Li3VTe3S in R3m, rhombohedral by PBEsol -> elastic constant C13 9.37 GPa, elastic constant C33 18.17 GPa, elastic constant C44 7.64 GPa
brookite TiO2 in Pbca, orthorhombic by PBEsol -> conduction-band effective mass 1.48 m₀; vs experiment: TiO2 (anatase, I41/amd): electron mass = 1 m_e (smallest effective mass, slightly oxygen-deficient)
ordered Sn0.5Ge0.5S0.5Se0.5 in Pmc21, orthorhombic, (001) plane strained biaxially by +1% by rev-vdW-DF2 -> first-shell Ge bond distance (max.) 2.581 Å, lattice strain Δd/d_0 of the (001) planes -0.542 %
NiZn3 in Pm-3m, cubic by r2SCAN -> electronic density of states near the Fermi level (within about 0.2 eV) 0.340 states/eV per atom, mean Fermi speed 9.562 10⁵ m/s
ordered Hf0.25Zr0.25Ti0.5Si0.5Ge0.5 in Pm, monoclinic, (100) plane strained biaxially by -2% by r2SCAN -> atomic volume 16 Å3/atom
AlN by r2SCAN -> hole effective mass m_h* harmonically averaged over directions 0.683 m₀
Fe3Co2Ni in P-3m1 by vdW-DF-cx -> theoretical E_gap 0.0 eV
Ba3CdTa2O9 in P-3m1 by PBE -> theoretical minimum direct band gap 3.638 eV